With rev-vdW-DF2, we obtain for a (110)-oriented Sr2MgSn surface (Fm-3m) (17.0 Å thick film) a work function of 2.95 eV.
With HISS, we obtain for the (100) surface of FePd6Zn5 (C2/m) (19.6 Å film) a work function of 4.64 eV.
With r²SCAN, we obtain for a (11-20) film of NiAuSnSb (about 10 Å thick (on the ordered crystal's own axes), with In for the outermost Sn) a work function of 4.59 eV.
Calculations on a (110)-oriented VWGeSi3 surface (P4mm) (9.0 Å thick film) with PBEsol yield a work function of 4.33 eV.